DFT results

formula & space group & system & method & remark & result \\
\hline
MnAu$_{5}$Al & #123 & neutral Au-on-Mn antisite, calculated in a cell of 28 atoms & r²SCAN+rVV10 & - & near-Fermi-level density of states (DOS, window half-width ≈ 0.4 eV) 0.293 states/eV per atom; spin polarization near the Fermi level -2.33 %; total magnetic moment per cell 4.619 μB; largest atomic spin magnetic moment 4.502 μB \\
Ni$_{2}$AlGe$_{3}$ & #20 & - & DFT-PBEsol & - & near-Fermi-level density of states (DOS, window half-width ≈ 0.4 eV) 0.273 states/eV per atom \\
TaWSSe3 & P-3m1 & P substituting for Se (site 2 of 3), 1 in 18 & HSE06+D3(BJ) & - & near-Fermi-level density of states (DOS, window half-width ≈ 0.4 eV) 0.267 states/eV per atom \\
Sr2Pt3Sn & R-3m & Na substituting for Sr, 1 in 8 & DFT-HSE06 & - & near-Fermi-level density of states (DOS, window half-width ≈ 0.4 eV) 0.326 states/eV per atom \\
BaPtPdIn$_{2}$ & #129 & neutral In vacancy defect (4-fold site), calculated in a cell of 30 atoms & DFT-r2SCAN & - & near-Fermi-level density of states (DOS, window half-width ≈ 0.4 eV) 0.500 states/eV per atom \\
Ca2MnGe2 & C2/m & neutral Ca vacancy (5-fold site), 30-atom cell & DFT-PBEsol & - & near-Fermi-level density of states (DOS, window half-width ≈ 0.4 eV) 0.502 states/eV per atom; total magnetic moment per cell 0.068 μB; largest atomic spin magnetic moment 3.225 μB \\
TiHfCN & #25 & neutral Hf-on-Ti antisite (next to 4 C and 2 N), calculated in a cell of 32 atoms & r²SCAN+SOC & - & near-Fermi-level density of states (DOS, window half-width ≈ 0.4 eV) 0.266 states/eV per atom \\
Ti$_{2}$Se$_{3}$ & #148 & - & mBEEF & - & near-Fermi-level density of states (DOS, window half-width ≈ 0.4 eV) 0.643 states/eV per atom \\
Sr$_{2}$Pt$_{4}$Zn$_{3}$Ga & #21 & Au on the Zn site (4-fold site), 1 out of 9 & DFT-HSE06 & - & near-Fermi-level density of states (DOS, window half-width ≈ 0.4 eV) 0.265 states/eV per atom \\
LaCeInGe2 & Cmmm & - & PBEsol+SOC & - & near-Fermi-level density of states (DOS, window half-width ≈ 0.4 eV) 1.817 states/eV per atom; largest atomic spin magnetic moment 0.561 μB; maximum absolute local orbital moment 0.712 μB; energy relative to the composition-weighted average of La$_{2}$InGe$_{2}$ and Ce$_{2}$InGe$_{2}$ in their P4/mbm forms 6.220 meV per atom \\
MnSnSb2O8 & Cmmm & neutral O vacancy (next to 1 Mn, 1 Sb and 1 Sn), 24-atom cell & WC & not the ground state & near-Fermi-level density of states (DOS, window half-width ≈ 0.4 eV) 0.173 states/eV per atom; spin polarization near the Fermi level 54.04 %; total magnetic moment per cell 9.334 μB; largest atomic spin magnetic moment 4.379 μB \\
YCuIn & #157 & - & AM05 & - & near-Fermi-level density of states (DOS, window half-width ≈ 0.4 eV) 0.500 states/eV per atom \\
HfRh6Sn & P4/mmm & Pb substituting for Sn, 1 in 4 & DFT-PBEsol & - & near-Fermi-level density of states (DOS, window half-width ≈ 0.4 eV) 0.941 states/eV per atom \\
Ti5Te8 & C2/m & - & r²SCAN+SOC & - & near-Fermi-level density of states (DOS, window half-width ≈ 0.4 eV) 0.766 states/eV per atom \\
Hf5Si3 & P63/mcm & Bi substituting for Si, 1 in 12 & HISS & - & near-Fermi-level density of states (DOS, window half-width ≈ 0.4 eV) 0.372 states/eV per atom \\
Nb$_{2}$VCN$_{2}$ & #6 & - & SG4 & - & near-Fermi-level density of states (DOS, window half-width ≈ 0.4 eV) 0.509 states/eV per atom \\
Sr2Au6Zn3 & R-3c & - & vdW-DF2 & - & near-Fermi-level density of states (DOS, window half-width ≈ 0.4 eV) 0.349 states/eV per atom \\
Ti$_{2}$Pt$_{3}$Ni$_{3}$ & #47 & - & r²SCAN+rVV10 & - & near-Fermi-level density of states (DOS, window half-width ≈ 0.4 eV) 0.504 states/eV per atom \\
Ta$_{2}$TiNb$_{3}$Pt$_{2}$ & #5 & - & SOGGA & - & near-Fermi-level density of states (DOS, window half-width ≈ 0.4 eV) 0.852 states/eV per atom; energy relative to the composition-weighted average of Ta$_{3}$Nb$_{3}$Pt$_{2}$ and Ti$_{3}$Nb$_{3}$Pt$_{2}$ in their R32 forms -9.484 meV per atom \\
Mg$_{3}$Ag$_{4}$Al & #139 & Au on the Mg site (14-fold site), 16.7% Au doping & DFT-HSE06 & - & near-Fermi-level density of states (DOS, window half-width ≈ 0.4 eV) 0.238 states/eV per atom \\
Ta$_{13}$Mo$_{3}$ & #38 & neutral Ta vacancy defect (site 5 of 7), calculated in a cell of 32 atoms & DFT-PBEsol & - & near-Fermi-level density of states (DOS, window half-width ≈ 0.4 eV) 1.087 states/eV per atom \\
TaW$_{3}$Se$_{5}$Te$_{3}$ & #156 & - & HSE12s & - & near-Fermi-level density of states (DOS, window half-width ≈ 0.4 eV) 0.196 states/eV per atom \\
Nb2ZrCr & Cmmm & - & SOGGA11 & - & near-Fermi-level density of states (DOS, window half-width ≈ 0.4 eV) 1.180 states/eV per atom \\
BaSr$_{2}$Ca$_{4}$ & #156 & neutral Sr-on-Ba antisite, calculated in a cell of 28 atoms & HISS & - & near-Fermi-level density of states (DOS, window half-width ≈ 0.4 eV) 0.993 states/eV per atom \\